DFT results

With ωB97M-V//r2SCAN+rVV10, we obtain for the reaction O-H* + HfCl4 → O-HfCl3* + HCl at a full inhibitor layer of benzoic acid (bound by PhCOOH + OH* → C7H5O2* + H2O; 5.0 per nm²), less one molecule per cell, on amorphous HfO2 with 6.7 OH/nm² (surface cell area 1.19 nm²) (remark: not checked against measurements; a surface atom is drawn up, over an unknown barrier; one patch of a glass that a learned potential made; the inhibitors move aside, over an unknown barrier) a ΔE, separated reactants → separated products of 0.12 eV.